DFT results

crystal & space group & case & theory & remark & substitutional energy [eV] \\
\hline
Co3NiSi8 & Fmmm & Ru substituting for Co (site 2 of 2), 1 in 6 & RPBE & doubtful: it includes the strain energy of another functional's geometry & 0.67 \\
CdSnF6 & R-3 & Sb substituting for Sn, 1 in 4 & PET-OMat-S (machine-learned potential) & - & 1.31 \\
TiMoN & C2/c & C substituting for N, 1 in 10 & PBEsol & - & 1.69 \\
monoclinic ordered Sc$_{0.6}$In$_{0.4}$N & C2/m & Pb$_\text{In}$ defect, 1/6 substitution & LDA & doubtful: it includes the strain energy of another functional's geometry & 2.42 \\